Simulation summary

Compound  Case  Functional  Remark  Result
gaseous SnCl2(SMe2)  name: dichloro(dimethyl sulfide)tin  G0W0@ωB97X-D3(BJ)//ωB97X-D3(BJ)  not checked against measurements  binding energy of occupied level 8 (counted from the highest, with levels of like energy grouped) 15.2 eV; binding energy of occupied level 9 (counted from the highest, with levels of like energy grouped) 15.3 eV; binding energy of occupied level 10 (counted from the highest, with levels of like energy grouped) 15.6 eV; binding energy of occupied level 11 (counted from the highest, with levels of like energy grouped) 16.3 eV; binding energy of occupied level 12 (counted from the highest, with levels of like energy grouped) 16.4 eV; binding energy of occupied level 13 (counted from the highest, with levels of like energy grouped) 20.7 eV
gaseous InCl2(NC4H8)  name: dichloro(pyrrolidino)indium  G0W0@ωB97X-D3(BJ)//ωB97X-D3(BJ)  not checked against measurements  binding energy of occupied level 8 (counted from the highest, with levels of like energy grouped) 12.6 eV; binding energy of occupied level 9 (counted from the highest, with levels of like energy grouped) 12.7 eV; binding energy of occupied level 10 (counted from the highest, with levels of like energy grouped) 13.5 eV; binding energy of occupied level 11 (counted from the highest, with levels of like energy grouped) 14.1 eV; binding energy of occupied level 12 (counted from the highest, with levels of like energy grouped) 14.7 eV; binding energy of occupied level 13 (counted from the highest, with levels of like energy grouped) 15.2 eV
gaseous Al(vinyl)3  name: trivinylaluminium  G0W0@ωB97X-D3(BJ)//ωB97X-D3(BJ)  not checked against measurements  binding energy of occupied level 8 (counted from the highest, with levels of like energy grouped) 15.8 eV; binding energy of occupied level 9 (counted from the highest, with levels of like energy grouped) 18.7 eV; binding energy of occupied level 10 (counted from the highest, with levels of like energy grouped) 23.9 eV
gaseous InBr2I  name: dibromoiodoindium  G0W0@ωB97X-D3(BJ)//ωB97X-D3(BJ)  not checked against measurements  binding energy of occupied level 8 (counted from the highest, with levels of like energy grouped) 23.9 eV; binding energy of occupied level 9 (counted from the highest, with levels of like energy grouped) 26.2 eV; binding energy of occupied level 10 (counted from the highest, with levels of like energy grouped) 26.3 eV
gaseous ZnH(OiPr)  name: hydrido(isopropoxo)zinc  G0W0@ωB97X-D3(BJ)//ωB97X-D3(BJ)  not checked against measurements  binding energy of occupied level 8 (counted from the highest, with levels of like energy grouped) 15.1 eV; binding energy of occupied level 9 (counted from the highest, with levels of like energy grouped) 15.9 eV; binding energy of occupied level 10 (counted from the highest, with levels of like energy grouped) 17.4 eV; binding energy of occupied level 11 (counted from the highest, with levels of like energy grouped) 17.5 eV; binding energy of occupied level 12 (counted from the highest, with levels of like energy grouped) 19.4 eV; binding energy of occupied level 13 (counted from the highest, with levels of like energy grouped) 22.5 eV
gaseous GeCl3Br  name: bromotrichlorogermane  G0W0@ωB97X-D3(BJ)//ωB97X-D3(BJ)  not checked against measurements  binding energy of occupied level 8 (counted from the highest, with levels of like energy grouped) 25.0 eV; binding energy of occupied level 9 (counted from the highest, with levels of like energy grouped) 25.6 eV; binding energy of occupied level 10 (counted from the highest, with levels of like energy grouped) 26.9 eV
gaseous [AlMe2(OiPr)]2  name: isopropoxodimethylaluminium dimer  G0W0@ωB97X-D3(BJ)//ωB97X-D3(BJ)  not checked against measurements  binding energy of occupied level 8 (counted from the highest, with levels of like energy grouped) 13.2 eV; binding energy of occupied level 9 (counted from the highest, with levels of like energy grouped) 13.3 eV; binding energy of occupied level 10 (counted from the highest, with levels of like energy grouped) 13.4 eV; binding energy of occupied level 11 (counted from the highest, with levels of like energy grouped) 13.6 eV; binding energy of occupied level 12 (counted from the highest, with levels of like energy grouped) 14.1 eV; binding energy of occupied level 13 (counted from the highest, with levels of like energy grouped) 14.2 eV
gaseous SeBr4  name: selenium tetrabromide  G0W0@ωB97X-D3(BJ)//ωB97X-D3(BJ)  not checked against measurements  binding energy of occupied level 8 (counted from the highest, with levels of like energy grouped) 21.7 eV; binding energy of occupied level 9 (counted from the highest, with levels of like energy grouped) 23.6 eV; binding energy of occupied level 10 (counted from the highest, with levels of like energy grouped) 25.5 eV; binding energy of occupied level 11 (counted from the highest, with levels of like energy grouped) 27.6 eV
gaseous InCl(NH2)2  name: diamidochloroindium  G0W0@ωB97X-D3(BJ)//ωB97X-D3(BJ)  not checked against measurements  binding energy of occupied level 8 (counted from the highest, with levels of like energy grouped) 16.4 eV; binding energy of occupied level 9 (counted from the highest, with levels of like energy grouped) 23.7 eV; binding energy of occupied level 10 (counted from the highest, with levels of like energy grouped) 24.5 eV; binding energy of occupied level 11 (counted from the highest, with levels of like energy grouped) 25.1 eV; binding energy of occupied level 12 (counted from the highest, with levels of like energy grouped) 25.3 eV; binding energy of occupied level 13 (counted from the highest, with levels of like energy grouped) 26.7 eV
gaseous GaH3(thf)  name: trihydrido(tetrahydrofuran)gallium  G0W0@ωB97X-D3(BJ)//ωB97X-D3(BJ)  not checked against measurements  binding energy of occupied level 8 (counted from the highest, with levels of like energy grouped) 15.5 eV; binding energy of occupied level 9 (counted from the highest, with levels of like energy grouped) 16.5 eV; binding energy of occupied level 10 (counted from the highest, with levels of like energy grouped) 17.8 eV; binding energy of occupied level 11 (counted from the highest, with levels of like energy grouped) 18.0 eV; binding energy of occupied level 12 (counted from the highest, with levels of like energy grouped) 20.5 eV; binding energy of occupied level 13 (counted from the highest, with levels of like energy grouped) 20.8 eV
gaseous Al(iPr)  name: isopropylaluminium  G0W0@ωB97X-D3(BJ)//ωB97X-D3(BJ)  not checked against measurements  binding energy of occupied level 8 (counted from the highest, with levels of like energy grouped) 15.5 eV; binding energy of occupied level 9 (counted from the highest, with levels of like energy grouped) 18.9 eV; binding energy of occupied level 10 (counted from the highest, with levels of like energy grouped) 22.3 eV; binding energy of occupied level 11 (counted from the highest, with levels of like energy grouped) 24.5 eV
gaseous SnCl2(OH2)  name: aquadichlorotin  G0W0@ωB97X-D3(BJ)//ωB97X-D3(BJ)  not checked against measurements  binding energy of occupied level 8 (counted from the highest, with levels of like energy grouped) 15.9 eV; binding energy of occupied level 9 (counted from the highest, with levels of like energy grouped) 17.0 eV; binding energy of occupied level 10 (counted from the highest, with levels of like energy grouped) 20.4 eV; binding energy of occupied level 11 (counted from the highest, with levels of like energy grouped) 24.2 eV; binding energy of occupied level 12 (counted from the highest, with levels of like energy grouped) 34.0 eV
gaseous SnCl4(OMe2)  name: tetrachloro(dimethyl ether)tin  G0W0@ωB97X-D3(BJ)//ωB97X-D3(BJ)  not checked against measurements  binding energy of occupied level 8 (counted from the highest, with levels of like energy grouped) 13.9 eV; binding energy of occupied level 9 (counted from the highest, with levels of like energy grouped) 14.2 eV; binding energy of occupied level 10 (counted from the highest, with levels of like energy grouped) 14.7 eV; binding energy of occupied level 11 (counted from the highest, with levels of like energy grouped) 15.2 eV; binding energy of occupied level 12 (counted from the highest, with levels of like energy grouped) 16.8 eV; binding energy of occupied level 13 (counted from the highest, with levels of like energy grouped) 17.3 eV
gaseous In(hfac)  name: (hexafluoroacetylacetonato)indium  G0W0@ωB97X-D3(BJ)//ωB97X-D3(BJ)  not checked against measurements  binding energy of occupied level 8 (counted from the highest, with levels of like energy grouped) 15.4 eV; binding energy of occupied level 9 (counted from the highest, with levels of like energy grouped) 15.9 eV; binding energy of occupied level 10 (counted from the highest, with levels of like energy grouped) 16.0 eV; binding energy of occupied level 11 (counted from the highest, with levels of like energy grouped) 16.5 eV; binding energy of occupied level 12 (counted from the highest, with levels of like energy grouped) 16.9 eV; binding energy of occupied level 13 (counted from the highest, with levels of like energy grouped) 16.9 eV
gaseous SbBr3  name: antimony tribromide  G0W0@ωB97X-D3(BJ)//ωB97X-D3(BJ)  not checked against measurements  binding energy of occupied level 8 (counted from the highest, with levels of like energy grouped) 25.0 eV
gaseous ZnMe(SiH3)  name: methyl(silyl)zinc  G0W0@ωB97X-D3(BJ)//ωB97X-D3(BJ)  not checked against measurements  binding energy of occupied level 8 (counted from the highest, with levels of like energy grouped) 21.8 eV